First-principles data

Q: What does hybrid DFT (HSE06) give for a pair made of a Mg atom occupying an Al lattice site and a Mg atom occupying an Al lattice site in rhombohedral perovskite lanthanum aluminate (remark: the host may rearrange around Mg_Al–Mg_Al(+2); a level of Mg_Al–Mg_Al may be missing; shallow levels aren't counted)?
A: The highest stable charge is 2 e.